Simulation summary

[DFT-PBE] Al₂N₆ScY₃ [C2, No. 5] (remark: doubtful: the cell and its end members may not have kept one structure): alloy formation enthalpy from the Immm parent compounds Sc₂AlN₃ and Y₂AlN₃ = 19.80 meV/atom